{"compound": "CaGdCoO4", "space_group": "No. 107", "method": "DFT-r2SCAN", "site magnetic moment (max.) [Bohr magnetons]": 6.84, "magnetization [T]": 0.00, "min(E_non-FM) − E_FM [meV per magnetic atom]": -1}
{"compound": "TiSCl", "space_group": "P1", "method": "r²SCAN+U+rVV10", "site magnetic moment (max.) [Bohr magnetons]": 0.80, "magnetization [T]": 0.00, "min(E_non-FM) − E_FM [meV per magnetic atom]": -0.7}